Task: estimate the r2SCAN+rVV10 with HSE06 band edges result for a HfC(100) contact on AgCd2GaS4(010) (remark: this method failed a lab check: a barrier's change between two metals on one substrate).
Answer: Schottky barrier Φn 0.936 eV and Schottky barrier Φp 1.29 eV